DFT results

An O atom (of a hydroxyl; neighbours In at 2.23 Å (which has 5 O), In at 2.28 Å (6 O), In at 2.52 Å (6 O); H at 0.974 Å; 0.97 Å from the defect) at interstitial H (charge +1; as a hydroxyl; nearest metals In at 2.4 Å, In at 2.6 Å, Ga at 2.9 Å, In at 3.0 Å and Ga at 3.1 Å) in InGaZnO4 (amorphous) was studied in r²SCAN ΔSCF (remark: a learned potential made the glass; without the cell's charged background, about 0.2 eV higher per unit of positive charge), where its O 1s core-level binding energy shift relative to the O average in the defect-free film equals 1.45 eV.
Within ωB97M-V//ωB97X-D3(BJ), the gas-phase ion-pair formation e⁻ + AlCl2(OiPr) → AlCl(OiPr)⁺ (rearranged) + Cl⁻ + e⁻ (remark: not checked against measurements) is found to have a minimum energy thermochemically required for the reaction at 0 K of 8.47 eV.